First-principles data

[r2SCAN meta-GGA] rock-salt ZrN [Fm-3m], +3% biaxial strain in the (110) plane (remark: without LO-TO splitting): highest phonon wavenumber at q = 0 (without LO–TO splitting) = 474 1/cm
[PET-MAD-S 1.6 (machine-learned potential)] Te2TlY [I4/mcm] (remark: without LO-TO splitting): highest phonon wavenumber at q = 0 (without LO–TO splitting) = 191 1/cm
[rigid-ion Morse (force field)] BaO6SrTi2 [Cm] (remark: doubtful; without LO-TO splitting): highest phonon wavenumber at q = 0 (without LO–TO splitting) = 697 1/cm
[PET-OMat-S (machine-learned potential)] Mo3Ni [Pm-3m] (remark: without LO-TO splitting): highest phonon wavenumber at q = 0 (without LO–TO splitting) = 246 1/cm
[EAM (force field)] Co2Fe5Pd2Pt [Amm2] (remark: doubtful: it relaxed to a cell whose proportions differ from the given one's by over 8%; without LO-TO splitting): highest phonon wavenumber at q = 0 (without LO–TO splitting) = 306 1/cm
[MACE-MPA-0 (machine-learned potential)] NSiTi [I4_1md] (remark: without LO-TO splitting): highest phonon wavenumber at q = 0 (without LO–TO splitting) = 512 1/cm
[rigid-ion Morse (force field)] 2H-CuO2Sc (remark: without LO-TO splitting): highest phonon wavenumber at q = 0 (without LO–TO splitting) = 865 1/cm
[WC] BrCdI, 2D sheet, both in-plane lattice constants changed by +1.6% (remark: without LO-TO splitting): highest phonon wavenumber at q = 0 (without LO–TO splitting) = 166 1/cm